Computed values

Crystal	Space group	Case	Theory	Remark	Result
BiZr2O2(101) slab	I4/mmm	10.6 Å film	rMS-RPBEl	-	electronic DOS in a window of about ±0.2 eV centered on the Fermi energy 0.363 states/eV per atom
Al5Cu2Ni2Co	P4mm	-	DFT (LDA)	-	electronic DOS in a window of about ±0.2 eV centered on the Fermi energy 0.386 states/eV per atom; largest local spin magnetic moment μ_spin 0.337 Bohr magnetons
Mn2La2CGe2(010) slab	C2/m	10.2 Å film	DFT (PBEsol)	doubtful	electronic DOS in a window of about ±0.2 eV centered on the Fermi energy 0.742 states/eV per atom; spin polarization P close to the Fermi level -4.03 %; largest local spin magnetic moment μ_spin 2.216 Bohr magnetons
IrGe4	Ccce	-	hybrid DFT (HSE06)	-	electronic DOS in a window of about ±0.2 eV centered on the Fermi energy 0.262 states/eV per atom
Ta4Mo	-	(100) film, about 11 Å thick ({210} on the underlying cubic axes), with Ni for the outermost Ta	DFT (PBEsol)	-	electronic DOS in a window of about ±0.2 eV centered on the Fermi energy 1.044 states/eV per atom
NiTiMg(100) slab	P4/nmm	6.0 Å film	DFT (r2SCAN)	-	electronic DOS in a window of about ±0.2 eV centered on the Fermi energy 0.654 states/eV per atom
InTi4SiC2	P-6m2	-	DFT (r2SCAN)	-	electronic DOS in a window of about ±0.2 eV centered on the Fermi energy 0.375 states/eV per atom
CuAuSi(110) slab	F-43m	4.0 Å film	DFT (r2SCAN)	doubtful	electronic DOS in a window of about ±0.2 eV centered on the Fermi energy 0.430 states/eV per atom
Ni2SrSb2(100) slab	P4/nmm	4.5 Å film	DFT (PBEsol)	-	electronic DOS in a window of about ±0.2 eV centered on the Fermi energy 0.778 states/eV per atom
Sn2Ir2Mg	-	film with its surfaces parallel to the (10-10) planes, about 12 Å thick (on the ordered crystal's own axes)	DFT (r2SCAN)	-	electronic DOS in a window of about ±0.2 eV centered on the Fermi energy 0.441 states/eV per atom
SnRu6Hf5(001) slab	Immm	20.4 Å film	optB88-vdW	-	electronic DOS in a window of about ±0.2 eV centered on the Fermi energy 0.390 states/eV per atom
Sn2Mg2Ca2Ba(10-11) slab	R-3m	8.7 Å film	DFT (r2SCAN)	-	electronic DOS in a window of about ±0.2 eV centered on the Fermi energy 0.627 states/eV per atom
GaCu2Mn	Fm-3m	-	DFT (PBEsol)	-	electronic DOS in a window of about ±0.2 eV centered on the Fermi energy 0.327 states/eV per atom; mean carrier speed at the Fermi energy 7.481 10⁵ m/s; spin polarization P close to the Fermi level 1.73 %; largest local spin magnetic moment μ_spin 3.324 Bohr magnetons; GH 35.59 GPa; Young's modulus E in the Hill approximation 98.64 GPa
SnTiNb2S8	Cm	sheet, 2 layers	DFT (LDA)	-	electronic DOS in a window of about ±0.2 eV centered on the Fermi energy 0.421 states/eV per atom
Ir3Ti2Ca(110) slab	P4/mmm	8.6 Å film	r²SCAN+SOC	-	electronic DOS in a window of about ±0.2 eV centered on the Fermi energy 0.775 states/eV per atom
NbTaVC3(110) slab	I4mm	8.7 Å film	DFT (r2SCAN)	-	electronic DOS in a window of about ±0.2 eV centered on the Fermi energy 0.460 states/eV per atom
Al2Mo3W3(10-10) slab	R32	6.0 Å film	DFT (r2SCAN)	-	electronic DOS in a window of about ±0.2 eV centered on the Fermi energy 0.879 states/eV per atom
Ru4MnV5(101) slab	P4/mmm	11.5 Å film	WC	-	electronic DOS in a window of about ±0.2 eV centered on the Fermi energy 0.899 states/eV per atom
VBa2S4	I4/mmm	-	DFT (PBEsol)	-	electronic DOS in a window of about ±0.2 eV centered on the Fermi energy 0.409 states/eV per atom; spin polarization P close to the Fermi level 80.97 %; GH 32.10 GPa; Young's modulus E in the Hill approximation 82.91 GPa; elastic stiffness constant C11 118.0 GPa; elastic stiffness constant C12 54.89 GPa
Al4RhIr	-	film with its surfaces parallel to the (010) planes, about 7 Å thick (on the ordered crystal's own axes), with Pt for the outermost Al	DFT (r2SCAN)	-	electronic DOS in a window of about ±0.2 eV centered on the Fermi energy 0.740 states/eV per atom
Ti2Sn	Cmcm	(001) surface, 8.9 Å film	DFT (PBEsol)	-	electronic DOS in a window of about ±0.2 eV centered on the Fermi energy 1.518 states/eV per atom
SnSi4C(100) slab	Imm2	7.1 Å film	DFT (PBEsol)	-	electronic DOS in a window of about ±0.2 eV centered on the Fermi energy 0.294 states/eV per atom
In3Ni7	C2/m	-	BLYP	doubtful: the average over energy may be far from the value at the Fermi level itself, and can even change the other way	electronic DOS in a window of about ±0.2 eV centered on the Fermi energy 0.714 states/eV per atom
Y4LaSe5(11-20) slab	R-3m	8.1 Å film	HSEsol	-	electronic DOS in a window of about ±0.2 eV centered on the Fermi energy 0.444 states/eV per atom